First-principles data

Crystal & Symmetry & Theory & Energy of mixing from Ge3Si and Ge3Sn in the R3m structure [meV/atom] \\
\hline
Ge$_{9}$SnSi$_{2}$ & No. 8 & PET-OMat-S (machine-learned potential) & -0.428 \\